Simulation summary

Q: What does DFT-PBE give for CaPt (Cmcm) (no spin)?
A: The energy of formation is -0.86 eV/atom.

Q: What does DFT (r2SCAN) give for WNiIr (Imm2)?
A: The energy of formation is -0.20 eV/atom.

Task: estimate the a learned potential result for CaLaH5 (R3m).
Answer: height above the crystal of the lowest other structure that a search finds, as a learned potential alone relaxes both -20 meV per atom

Task: estimate the DFT-PBE result for V2Ni7Si (C2/m).
Answer: net moment 0.00 μB/atom

Q: What does DFT (r2SCAN) give for NiZnSb2 (P-3m1)?
A: The energy of formation is -0.13 eV/atom.

Q: What does DFT (r2SCAN) give for ScCo4Pd (F-43m)?
A: The density is 8.23 g/cm³, the energy above competing phases is 90 meV/atom, the cohesive energy is 4.72 eV/atom and the states at Fermi level is 0.92 per eV per atom.

Q: What does hybrid DFT (HSE06) give for double perovskite Sr2AlTaO6 (Fm-3m)?
A: The theoretical least direct gap is 5.27 eV, the density is 6.76 g/cm³ and the energy above competing phases is -38 meV/atom.

Q: What does hybrid DFT (HSE06) give for ThI3Cl (P-1)?
A: The theoretical band gap is 3.20 eV.

Task: estimate the DFT (r2SCAN) result for K5Na7O6 (P1).
Answer: volume 17.6 Å³/atom

Q: What does r2SCAN+U give for FeInCrF6 (I-4m2)?
A: The net moment is 0.78 μB/atom.

Q: What does r2SCAN+rVV10 give for Na3TeF7 (Cm)?
A: The net moment is 0.00 μB/atom.

Task: estimate the DFT (r2SCAN) result for NaFeS2 (R-3m).
Answer: density 3.24 g/cm³, energy above competing phases 78 meV/atom and cohesive energy 3.74 eV/atom

Task: estimate the DFT (r2SCAN) result for cubic RuTe2.
Answer: density 8.85 g/cm³ and cohesive energy 4.00 eV/atom
In the lab, it shows a density of 9.066 g/cm³ (pyrite).

Q: What does DFT-PBE give for SrHBr (P63/mmc)?
A: The density is 4.10 g/cm³, the energy above competing phases is 54 meV/atom and the cohesive energy is 3.09 eV/atom.
In experiments on SrHBr (PbClF type, P4/nmm), the density is 4.22 g/cm³ (298 K).

Task: estimate the DFT (r2SCAN) result for Mg2Ni6BH (P4/mmm).
Answer: net moment 0.00 μB/atom

Q: What does DFT (r2SCAN) give for CuAu(CN)2 (Immm)?
A: The net moment is 0.00 μB/atom.

Q: What does DFT (r2SCAN) give for orthorhombic La2CoO4 (Cmce)?
A: The largest atomic moment is 2.38 μB, the magnetisation is 0.00 T and the lead of parallel spins over the best other order is -104 meV per magnetic atom.
As measured, it has an ordered moment of 2.9 μB (for Co).

Task: estimate the r2SCAN+U+rVV10 result for fluorite-type MnF2.
Answer: net moment 0.00 μB/atom

Q: What does r2SCAN+rVV10 give for Mn(NH2)2 (C2/c)?
A: The density is 2.32 g/cm³ and the cohesive energy is 3.58 eV/atom.

Task: estimate the DFT (r2SCAN) result for TlHgF3 (Pnma).
Answer: density 8.57 g/cm³, energy above competing phases 23 meV/atom and cohesive energy 2.77 eV/atom

Q: What does DFT (r2SCAN) give for Ti4TaN5 (P-6m2)?
A: The energy of formation is -1.79 eV/atom.

Task: estimate the DFT (r2SCAN) result for Sr2BiO2(AsO4) (Cmc21).
Answer: energy of formation -2.28 eV/atom

Q: What does hybrid DFT (HSE06) give for B2O3 (Cc)?
A: The energy of formation is -2.46 eV/atom.
Experiment gives B2O3 (phase not stated) a formation enthalpy of -1264 kJ/mol (298 K).

Q: What does DFT (r2SCAN) give for FeCoP (Pnma)?
A: The energy given off on taking up solid S is 0.81 eV per atom.

Q: What does rev-vdW-DF2 give for KSnSb (P63mc)?
A: The energy of formation is -0.37 eV/atom.

Task: estimate the PBEsol+DMFT at 600 K, paramagnetic result for corundum-type Ti2O3 (R-3c).
Answer: mass enhancement by DMFT 1.4, electronic heat capacity coefficient γ by DMFT, per formula unit 7.1 mJ/(mol K²), largest instantaneous local moment along one axis by DMFT 1.33 μB, paramagnet's largest lasting local moment along one axis by DMFT 0.2 μB and paramagnet's gap by DMFT 0.0 eV
When it is measured, the band gap is 0.1 eV (α, approximate value).

Task: estimate the DFT (r2SCAN) result for Sm3ZrBi5 (P63/mcm).
Answer: density 10.09 g/cm³, energy above competing phases 45 meV/atom and states at Fermi level 0.36 per eV per atom

Task: estimate the r2SCAN+U result for LiReO4 (Cmc21).
Answer: net moment 0.00 μB/atom

Task: estimate the r2SCAN+rVV10 result for CsMn2AsS (P4/mmm).
Answer: energy of formation -0.97 eV/atom

Q: What does DFT (r2SCAN) give for ZnSO4 (F-43m)?
A: The theoretical band gap is 5.27 eV.

Q: What does DFT-PBE give for BaMg2Au2 (I4/mmm)?
A: The energy of formation is -0.63 eV/atom.

Task: estimate the r2SCAN+U+rVV10 result for LiMnTiI6 (P312) (remark: the magnetic order is undecided).
Answer: net moment 0.67 μB/atom